Calculated properties

When Rb2KAg3C6 [C2/m] is calculated with MACE-MPA-0 (machine-learned potential), the average volume per atom is 26.4 Å³/atom.
We ran HSE06 on a mercury substitutional on silver in La2AgP2O [#12] (substituted fraction x = 1/6) (remark: doubtful: it includes the strain energy of another functional's geometry) and found that its substitutional energy is 0.90 eV.
When a germanium substitutional on aluminum in MoCuAl4 [#139] (substituted fraction x = 1/16) is calculated with HISS, the N(E) within ~0.4 eV of EF is 0.159 states/eV per atom.
We ran PBEsol on an aluminum substitutional on gallium (4-fold site) in inverse spinel copper(II) gallate [#74] (substituted fraction x = 1/8) and found that its total magnetization of the cell is 4 μB and its highest spin moment of any atom is 0.630 μB.